DFT results

| Crystal | Case | Functional | Remark | Adsorption energy (negative if bound) [eV] |
|---|---|---|---|---|
| Hf(OMe)4 adsorbed on Si(100)-(2×1), with one OH and one H on each dimer, and every OH on the same side of the row | molecular adsorption, coverage 0.85 nm⁻² | rev-vdW-DF2//r2SCAN+rVV10 | not checked against measurements; counts from the monomer, though the vapour can be largely dimers | -1.13 |
| aniline adsorbed on α-cristobalite SiO2(101) with 4.9 Si-CH3 per nm² | molecular adsorption, coverage 0.61 nm⁻² | rev-vdW-DF2//r2SCAN+rVV10 | not checked against measurements | -0.47 |
| trisilylamine adsorbed on chlorinated monoclinic HfO2(-111), with 2.3 terminal Cl and 6.9 bridging Cl per nm² | coverage 0.76 per nm², intact | r2SCAN+rVV10 | not checked against measurements | -0.44 |